Calculated properties

HSE06 with spin-orbit coupling where it matters, at 300 K gives calcite-type ScBO3 (R-3c) a density of states effective mass for electrons m_de with the HSE06 hybrid functional of 2.95 m_0.